Calculated properties

H interstitial near the nitrided SiO2/4H-SiC interface on the polar faces, 1.1 Å inside amorphous SiO2 from interface 1 between nitrided SiO2 and the (0001) Si face of 4H-SiC, coordinated by 1 C (q = +2) or 1 Si (q = -1) by TASK (remark: one site in one model; one charge is only metastable; includes a wider rearrangement of the stack; the same calculation in HSE06 missed its lab check) → (+2/+1) charge transition level above the VBM of 4H-SiC -0.41 eV